1. CsCrSnSe4 in Pm: r²SCAN+rVV10 electron density-of-states effective mass 0.90 m_0, minimum directional electron effective mass 0.34 m_0, maximum directional electron effective mass 6.49 m_0, splitting between the lowest and next conduction bands at the conduction band minimum 1.33 eV, hole DOS mass 3.78 m_0, effective hole mass m_h* along the direction of smallest mass 0.61 m_0
2. Rb2AuScI6 in Fm-3m: r²SCAN+rVV10 electron density-of-states effective mass 0.85 m_0, minimum directional electron effective mass 0.41 m_0, maximum directional electron effective mass 0.41 m_0, splitting between the lowest and next conduction bands at the conduction band minimum 0.74 eV, hole DOS mass 4.72 m_0, effective hole mass m_h* along the direction of smallest mass 0.60 m_0
3. zinc-blende MnSe in F-43m: DFT (r2SCAN) electron density-of-states effective mass 1.24 m_0, minimum directional electron effective mass 1.28 m_0, maximum directional electron effective mass 1.28 m_0, splitting between the lowest and next conduction bands at the conduction band minimum 0.57 eV, hole DOS mass 9.27 m_0, effective hole mass m_h* along the direction of smallest mass 4.29 m_0
4. CdO6Sn2Sr in R3: DFT (r2SCAN) electron density-of-states effective mass 0.27 m_0, minimum directional electron effective mass 0.26 m_0, maximum directional electron effective mass 0.29 m_0, splitting between the lowest and next conduction bands at the conduction band minimum 4.39 eV, hole DOS mass 7.73 m_0, effective hole mass m_h* along the direction of smallest mass 1.48 m_0
5. thenardite-type Cd2O4Si: DFT (r2SCAN) electron density-of-states effective mass 0.32 m_0, minimum directional electron effective mass 0.29 m_0, maximum directional electron effective mass 0.35 m_0, splitting between the lowest and next conduction bands at the conduction band minimum 3.69 eV, hole DOS mass 4.67 m_0, effective hole mass m_h* along the direction of smallest mass 2.86 m_0
6. CuIIn2Se3 in P1: r²SCAN+rVV10 electron density-of-states effective mass 0.16 m_0, minimum directional electron effective mass 0.14 m_0, maximum directional electron effective mass 0.22 m_0, splitting between the lowest and next conduction bands at the conduction band minimum 1.30 eV, hole DOS mass 1.54 m_0, effective hole mass m_h* along the direction of smallest mass 0.36 m_0
7. CaI4Sn in P2_1/m: r²SCAN+rVV10 electron density-of-states effective mass 2.34 m_0, minimum directional electron effective mass 0.30 m_0, maximum directional electron effective mass 12.58 m_0, splitting between the lowest and next conduction bands at the conduction band minimum 0.53 eV, hole DOS mass 4.95 m_0, effective hole mass m_h* along the direction of smallest mass 2.45 m_0
8. NbOBr2 in C2: r²SCAN+rVV10 electron density-of-states effective mass 1.708 m_0, minimum directional electron effective mass 0.478 m_0, maximum directional electron effective mass 11.424 m_0, splitting between the lowest and next conduction bands at the conduction band minimum 0.62 eV, hole DOS mass 14.472 m_0, effective hole mass m_h* along the direction of smallest mass 4.925 m_0
9. AsBiBr2Zn in Pm: r²SCAN+D4 electron density-of-states effective mass 0.16 m_0, minimum interband spacing to the next-higher band over near-edge electron states 0.62 eV, minimum directional electron effective mass 0.13 m_0, maximum directional electron effective mass 0.26 m_0, splitting between the lowest and next conduction bands at the conduction band minimum 0.75 eV, hole DOS mass 0.90 m_0
10. Ga5O12Sc3 in Pc: DFT (r2SCAN) electron density-of-states effective mass 0.40 m_0, minimum directional electron effective mass 0.38 m_0, maximum directional electron effective mass 0.48 m_0, splitting between the lowest and next conduction bands at the conduction band minimum 1.30 eV, hole DOS mass 9.07 m_0, effective hole mass m_h* along the direction of smallest mass 5.43 m_0
11. O4SiZn2-II: DFT (r2SCAN) electron density-of-states effective mass 0.36 m_0, minimum directional electron effective mass 0.36 m_0, maximum directional electron effective mass 0.38 m_0, splitting between the lowest and next conduction bands at the conduction band minimum 3.92 eV, hole DOS mass 15.28 m_0, effective hole mass m_h* along the direction of smallest mass 4.28 m_0
12. Cd2P2Se6 in R-3: DFT (r2SCAN) electron density-of-states effective mass 0.29 m_0, minimum directional electron effective mass 0.16 m_0, maximum directional electron effective mass 1.08 m_0, splitting between the lowest and next conduction bands at the conduction band minimum 0.81 eV, hole DOS mass 4.71 m_0, effective hole mass m_h* along the direction of smallest mass 0.84 m_0
13. MoO2S in Amm2: r²SCAN+D4 electron density-of-states effective mass 0.31 m_0, minimum interband spacing to the next-higher band over near-edge electron states 1.32 eV, minimum directional electron effective mass 0.07 m_0, maximum directional electron effective mass 0.73 m_0, splitting between the lowest and next conduction bands at the conduction band minimum 1.43 eV, hole DOS mass 1.87 m_0
14. GeMgO3 ilmenite: DFT (r2SCAN) electron density-of-states effective mass 0.36 m_0, minimum directional electron effective mass 0.35 m_0, maximum directional electron effective mass 0.40 m_0, splitting between the lowest and next conduction bands at the conduction band minimum 3.01 eV, hole DOS mass 10.88 m_0, effective hole mass m_h* along the direction of smallest mass 2.95 m_0
15. LiZnSb in F-43m: DFT (r2SCAN) electron density-of-states effective mass 0.61 m_0, minimum directional electron effective mass 0.14 m_0, maximum directional electron effective mass 0.14 m_0, splitting between the lowest and next conduction bands at the conduction band minimum 1.98 eV, hole DOS mass 1.29 m_0, effective hole mass m_h* along the direction of smallest mass 0.23 m_0
16. BaCuTe3Y in Cmcm: DFT (r2SCAN) electron density-of-states effective mass 0.593 m_0, minimum directional electron effective mass 0.30 m_0, maximum directional electron effective mass 0.84 m_0, splitting between the lowest and next conduction bands at the conduction band minimum 0.65 eV, hole DOS mass 0.603 m_0, effective hole mass m_h* along the direction of smallest mass 0.322 m_0